1. Sr8SbAs5 (space group I-4): r2SCAN+rVV10 nearest neighbours (Sr–As) 3.12 Å, nearest neighbours (Sr–Sb) 3.26 Å